DFT results

crystal, symmetry, functional, result
monoclinic Fe₂PtPdNi₂, "P2/m, no. 10", PBE, density of states within about 0.2 eV of the Fermi energy 0.865 states/eV per atom; near-EF spin polarization -57.93 %; largest single-site spin moment (m_max) 2.901 μ_B
c-ZrO₂, -, SevenNet-0 (machine-learned potential), energy relative to the Pca21 phase 43.09 meV atom⁻¹